Calculations on Li₃AsSe₄ in #215 with r²SCAN yield an energy of formation of -0.80 eV/atom.

With HSE06, we obtain for SrRhH₆ in #166 an energy of formation of -0.09 eV/atom.

With PBEsol, we obtain for Ag₂Al₂SeS₃ in #5 an energy of formation of -0.71 eV/atom.

With r²SCAN, we obtain for HfSn₂SiO₈ in #59 an energy of formation of -2.56 eV/atom.

Calculations on LaSeI in #62 with PBEsol yield an energy of formation of -1.78 eV/atom.

With PET-OMat-S (machine-learned potential), we obtain for Cu2CdPbTe4 in I-42m an energy of formation of -0.18 eV/atom.

Calculations on CaAu₅Si₂ in #71 with rev-vdW-DF2 (remark: doubtful: it includes the strain energy of another functional's geometry) yield an energy of formation of -0.31 eV/atom.

Calculations on Sn₄TiSe₈Te₂ in #156 with LDA (remark: doubtful: it includes the strain energy of another functional's geometry) yield an energy of formation of -0.39 eV/atom.